{"formula": "bare Pt(111)", "case": "one impact of a neutral 6.8 eV Xe atom, incident at 45° from the normal, on a line that passes 1.08 Å from Pt at the top and 1.87 Å from Pt at the top, slab at 0 K, depths below the host's highest atom, negative above it", "xc": "r2SCAN molecular dynamics", "remark": "one trajectory, not a mean", "projectile depth after 1.3 fs [Å]": -4.24, "projectile depth after 24 fs [Å]": -3.72, "projectile depth after 44.4 fs [Å]": -3.26, "projectile depth after 64.8 fs [Å]": -2.80, "projectile depth after 85.7 fs [Å]": -2.35, "projectile depth after 108.3 fs [Å]": -1.96}
{"formula": "clean (110)-oriented molybdenum surface", "case": "one impact of a neutral 25 eV F atom, incident along the normal, on a line that passes 0.87 Å from Mo at the top and 0.84 Å from Mo 2.1 Å below the top, slab at 0 K, depths below the host's highest atom, negative above it", "xc": "r2SCAN molecular dynamics", "remark": "one trajectory, not a mean", "projectile depth after 21.7 fs [Å]": -0.52, "projectile depth after 27.5 fs [Å]": -0.62, "projectile depth after 33.2 fs [Å]": -1.04, "projectile depth after 38.4 fs [Å]": -1.50, "projectile depth after 48.9 fs [Å]": -2.38, "projectile depth after 54.3 fs [Å]": -2.79}
{"formula": "bare W(100)", "case": "one impact of a neutral 15 eV He atom, incident along the normal, on a line that passes 1.27 Å from W at the top and 1.01 Å from W 1.5 Å below the top, slab at 0 K, depths below the host's highest atom, negative above it", "xc": "r2SCAN molecular dynamics", "remark": "one trajectory, not a mean", "projectile depth after 17.3 fs [Å]": 0.41, "projectile depth after 23.8 fs [Å]": -0.71, "projectile depth after 29.1 fs [Å]": -1.94, "projectile depth after 31.6 fs [Å]": -2.56, "projectile depth after 36.7 fs [Å]": -3.79}
{"formula": "(100)-oriented Si slab with a 2×1 reconstruction and every dimer atom singly terminated by Cl", "case": "one impact of a neutral 50 eV Ar atom, incident at 75° from the normal, on a line that passes 1.52 Å from Cl 1.9 Å above the top and 0.90 Å from Cl 1.9 Å above the top, slab at 0 K, depths below the host's highest atom, negative above it", "xc": "r2SCAN molecular dynamics", "remark": "one trajectory, not a mean", "projectile depth after 119.5 fs [Å]": -5.58}
{"formula": "clean m-HfO2(-111)", "case": "one impact of a neutral 25 eV Cl atom, incident along the normal, on a line that passes 0.80 Å from O 1.2 Å below the top and 1.59 Å from Hf 1.2 Å below the top, slab at 0 K, depths below the host's highest atom, negative above it", "xc": "r2SCAN molecular dynamics", "remark": "one trajectory, not a mean", "projectile depth after 31.2 fs [Å]": 0.39, "projectile depth after 40.4 fs [Å]": 0.76, "projectile depth after 90.2 fs [Å]": 0.63, "projectile depth after 116.6 fs [Å]": 0.08, "projectile depth after 140.2 fs [Å]": -0.49, "projectile depth after 203.8 fs [Å]": -1.06}
{"formula": "bare Cu(111)", "case": "one impact of a neutral 25 eV H atom, incident along the normal, aimed at a point 0.1 Å from the highest Cu atom, on a line that passes 0.10 Å from Cu at the top and 1.36 Å from Cu 2.1 Å below the top, slab at 0 K, depths below the host's highest atom, negative above it", "xc": "r2SCAN molecular dynamics", "remark": "the pseudopotentials make the closest collision's repulsion too high; one trajectory, not a mean; leaves out the loss to the electrons, which may be larger", "projectile depth after 5.3 fs [Å]": -1.62, "projectile depth after 6.2 fs [Å]": -2.21}
{"formula": "graphite (0001)", "case": "one impact of a neutral 42 eV Ar atom, incident along the normal, aimed at a point 0.1 Å from the middle of the widest gap between the top atoms, on a line that passes 1.32 Å from C at the top and 1.36 Å from C at the top, slab at 0 K, depths below the host's highest atom, negative above it", "xc": "r2SCAN molecular dynamics", "remark": "one trajectory, not a mean", "projectile depth after 57.5 fs [Å]": -0.93, "projectile depth after 73.4 fs [Å]": -1.52, "projectile depth after 88.4 fs [Å]": -2.22, "projectile depth after 101.1 fs [Å]": -2.86}
{"formula": "rearranged form of amorphous SiO2 with F", "case": "one impact of a neutral 25 eV Cl atom, incident along the normal, on a line that passes 0.56 Å from F 1.4 Å below the top and 0.92 Å from Si 2.3 Å below the top, slab at 0 K, depths below the host's highest atom, negative above it", "xc": "r2SCAN molecular dynamics", "remark": "the slab is thin for this impact; one trajectory, not a mean; a learned potential made the glass", "projectile depth after 39.7 fs [Å]": 1.20, "projectile depth after 60.7 fs [Å]": 1.45, "projectile depth after 102.2 fs [Å]": 1.78, "projectile depth after 140.7 fs [Å]": 1.57, "projectile depth after 176.7 fs [Å]": 1.08, "projectile depth after 218.7 fs [Å]": 0.86}
{"formula": "rearranged form of amorphous Si3N4 with NH2 and NH", "case": "one impact of a neutral 25 eV Ar atom, incident along the normal, aimed at a point 0.1 Å from the highest Si atom, on a line that passes 0.60 Å from H 0.7 Å above the top and 0.66 Å from N at the top, slab at 0 K, depths below the host's highest atom, negative above it", "xc": "r2SCAN molecular dynamics", "remark": "one trajectory, not a mean; a learned potential made the glass", "projectile depth after 36.8 fs [Å]": -0.54, "projectile depth after 50.7 fs [Å]": 0.01, "projectile depth after 80.8 fs [Å]": 0.23, "projectile depth after 108.7 fs [Å]": -0.01, "projectile depth after 153.9 fs [Å]": -0.64, "projectile depth after 174.7 fs [Å]": -0.98}
{"formula": "Si0.5Ge0.5(100)-2×1 passivated with one chlorine atom per dimer atom", "case": "one impact of a neutral 25 eV Ar atom, incident along the normal, aimed at a point 0.1 Å from the middle of the widest gap between the top atoms, on a line that passes 1.85 Å from Ge 1.2 Å below the top and 0.23 Å from Ge 2.5 Å below the top, slab at 0 K, depths below the host's highest atom, negative above it", "xc": "r2SCAN molecular dynamics", "remark": "one trajectory, not a mean", "projectile depth after 237.8 fs [Å]": -4.59}